first saddle point on the reaction path for Sn–O bond rupture by H3PO4 in water-solvated Sn(OH)3-OSn(OH)3 (cluster model for SnO2), 1 further explicit water, etchant at 1 mol/L, a path on which the metal first binds the new group; at this point: Sn-O forms / ωB97M-V/SMD//B3LYP-D4 / Sn-O Wiberg bond order (bond to the leaving group) 0.73 / intrinsic atomic orbital charge on the central Sn 2.00 e / intrinsic atomic orbital charge on the leaving O -1.02 e / Sn-O Wiberg bond order (forming bond) 0.07
hydrolytic transition state of the Sn-O bond of cluster SnF3-OSn(OH)3 (SnO2 model) in water, 3 further explicit waters, in pure water, hydrolysis; at this point: Sn-O breaks / ωB97M-V/SMD//B3LYP-D4 / Sn-O Wiberg bond order (bond to the leaving group) 0.04 / intrinsic atomic orbital charge on the central Sn 2.10 e / intrinsic atomic orbital charge on the leaving O -0.93 e